Q: What does HISS + transition-state theory with a kT/h prefactor give for V_O defect in the interface region of a-ZrO2 on a-Al2O3 (0.1 Å into the amorphous Al2O3 from interface 1, total charge +2, reaction: H in the O vacancy + H on a nearby anion → the vacancy + H2) (remark: one path at one site in one model; the vacancy has moved by the end; may include a change elsewhere in the stack; not checked against measurements)?
A: The zero-point-corrected log10 of the reverse reaction rate in s⁻¹ at 125 °C is -1.3 and the zero-point-corrected log10 of the reverse reaction rate in s⁻¹ at 400 °C is 4.7.

Q: What does r2SCAN + transition-state theory with a kT/h prefactor give for an O vacancy near the interface of Al-doped HfO2/SiO2 on Si(001) (0.8 Å into the amorphous SiO2 from interface 2, the first interface of SiO2 with HfO2, total charge 0, reaction: Si-Si + a free H atom → Si• + H-Si, or a bridge of H) (remark: one path at one site in one model; may include a change elsewhere in the stack; not checked against measurements)?
A: The zero-point-corrected log10 of the reverse reaction rate in s⁻¹ at 125 °C is 3.3 and the zero-point-corrected log10 of the reverse reaction rate in s⁻¹ at 400 °C is 7.4.

Task: estimate the RPBE + transition-state theory with a kT/h prefactor result for a near-interface Ga dangling bond with three As back-bonds at Al2O3/In0.5Ga0.5As(110) (0.8 Å into the In0.5Ga0.5As from interface 2, the lower (110) face of In0.5Ga0.5As against Al2O3, total charge 0, reaction: Ga-H → bare Ga + H in a nearby bond) (remark: one path at one site in one model; the bonds that change differ from those named; the products have a lower arrangement; not checked against measurements).
Answer: zero-point-corrected log10 of the reverse reaction rate in s⁻¹ at 125 °C 7.9 and zero-point-corrected log10 of the reverse reaction rate in s⁻¹ at 400 °C 10.2

Q: What does r2SCAN + transition-state theory with a kT/h prefactor give for a C dangling-bond center (C occupying an outermost-layer Si site, three back bonds to C) near the interface in model 4 of SiO2 on the (0001) and (000-1) faces of 4H-SiC (0.9 Å into the 4H-SiC from interface 1, the Si face, (0001), of 4H-SiC against SiO2, total charge -1, reaction: C-H → bare C + H in a nearby bond) (remark: one path at one site in one model; the bonds that change differ from those named; the products have a lower arrangement; the same calculation in HSE06 missed its lab check)?
A: The zero-point-corrected log10 of the reverse reaction rate in s⁻¹ at 125 °C is -2.0 and the zero-point-corrected log10 of the reverse reaction rate in s⁻¹ at 400 °C is 4.3.

Q: What does HISS + transition-state theory with a kT/h prefactor give for a Ge dangling bond with mixed back-bonding (two Si, one Ge) near SiO2-covered relaxed Si0.5Ge0.5(001) (0.5 Å into the Si0.5Ge0.5 from interface 2, total charge +1, reaction: Ge-H + H in a bond of the channel → bare Ge + H2) (remark: one path at one site in one model; the same calculation in HSE06 missed its lab check)?
A: The zero-point-corrected log10 of the reverse reaction rate in s⁻¹ at 125 °C is 3.4 and the zero-point-corrected log10 of the reverse reaction rate in s⁻¹ at 400 °C is 7.5.